Simulation summary

Task: estimate the r2SCAN with HSE06 band edges result for an Al_Si center in magnesium metasilicate orthopyroxene (Wyckoff site 8c, atomic coordinates 0.2, 0.03, 0.84).
Answer: emission width at 300 K (electron capture at charge 0) 0.75 eV

Q: What does r2SCAN with HSE06 band edges give for a S_O center in triclinic Ca2O8Se3 (No. 2) (on the 2i (0.25, 0.07, 0.96) site) (remark: further charges may be stable)?
A: The emission width at 300 K (electron capture at charge +2) is 0.80 eV.